First-principles data

Within harmonic transition-state theory on RPBE//rev-vdW-DF2, the reaction Ru(CH3C(O)CHC(CH2)O)(acac)(CO)2* → Ru(acac)(CO)2* + CH3C(O)CHC(CH2)O* on Ru(0001) (acac: acetylacetonate) (remark: a ligand is bound by another atom than usual; the barrier may be far too high, as the top wasn't joined to the reactant; no saddle, as the path falls straight to the products) is found to have a log10 k_b (s⁻¹ per site, unit coverages) at 300 °C of 4.1.